{"formula": "SmNdFe4Co13", "sg": "R3m", "xc": "DFT (PBE)", "volume per atom [Å³/atom]": 13.1}
{"formula": "V2Zr3CN4", "sg": "R-3m", "case": "using the Ti3V2CN4 cell parameters", "xc": "DFT-LDA", "nearest-neighbor distance averaged over all atoms [Å]": 2.053, "mean distance d_avg of the 6 nearest atoms from the Zr site [Å]": 2.127}
{"formula": "half-Heusler NiHfSi", "case": "ε_biax = +1.5% in the (001) plane", "xc": "DFT (PBEsol)", "softest optical mode frequency at q = 0 (negative if unstable) [cm^-1]": 235.7}
{"formula": "V3S4", "sg": "P63/m", "case": "under uniaxial strain of -0.8% in the [11-20] direction", "xc": "DFT (PBE)", "N(E) within ~0.4 eV of EF [states/eV per atom]": 0.599, "strain energy per atom [meV atom⁻¹]": 0.398, "uniaxial tensile stress (negative in compression) [GPa]": -0.964}
{"formula": "VTa2C3", "sg": "Immm", "xc": "DFT-LDA", "N(E) within ~0.2 eV of EF [states/eV per atom]": 0.441}
{"formula": "Pd4Se", "sg": "P-421c", "xc": "LAK", "calculated band gap [eV]": 0.00, "experimental value": "band gap 0 eV (a metal, no gap)"}
{"formula": "Ge2SiC", "sg": "P-6m2", "case": "pressurized to 2 GPa", "xc": "GFN1-xTB (tight binding)", "remark": "doubtful: it relaxed to a cell whose proportions differ from the given one's by over 8%", "volume per atom [Å³/atom]": 21.4}
{"formula": "TiO2", "case": "sheet", "xc": "DFT (PBE)", "conduction band minimum below the vacuum level [eV]": 5.60}